We ran r2SCAN on Sc₃InN₄ in Pm3̄m (P = 1.5 GPa) (remark: without LO-TO splitting) and found that its ω_max(Γ) is 549 cm^-1.

When YNbO₄ in Cmcm is calculated with r2SCAN, the lowest q = 0 optical phonon frequency ν_opt (minus sign if imaginary) is 104.3 cm^-1, the ⟨ε_∞⟩ is 3.425 and the n_∞ (orientational average) is 1.851.

When Ta₂V₂Si₄Sb₃P in I4mm is calculated with BEEF-vdW, the formation energy from the elements is -0.25 eV per atom.

When ZrScAg₈ in P4/m is calculated with PBEsol, the formation energy from the elements is -0.17 eV per atom.

We ran HISS on Mg₂ZnSeTe₂ in I4̄m2 and found that its mean atomic volume is 29.3 Å3/atom.

We ran HSE06 on In₅As₃S₂O in Pmm2 (remark: doubtful: it includes the strain energy of another functional's geometry) and found that its mixing energy relative to In₅As₃S₃ and In₅As₃O₃ in the Pmm2 structure is -9.622 meV per atom.

When Zn3Pt6CoNi2 in C2/m (on the lattice of Mg3Pt6CoNi2) is calculated with MACE-MPA-0 (machine-learned potential) (remark: without LO-TO splitting), the ω_max(Γ) is 193 cm^-1.

We ran rVV10 on SiBr₃ in R3̄ (P = 4 GPa) and found that its lowest q = 0 optical phonon frequency ν_opt (minus sign if imaginary) is 44.70 cm^-1.

When MgHgS₂ in Cm is calculated with PBEsol, the bulk elastic modulus is 56 GPa.

We ran HSE06 on CaRhPtO₆ in P312 and found that its magnetization M is 0.33 Bohr magnetons per atom.

When KAgCl₂ in R3̄m is calculated with PBEsol+D3(BJ) (remark: doubtful: it relaxed to a cell whose proportions differ from the given one's by over 8%), the mean atomic volume is 32.9 Å3/atom.

When PtAg3 in Pm-3m is calculated with LDA (remark: without LO-TO splitting), the ω_max(Γ) is 196 cm^-1.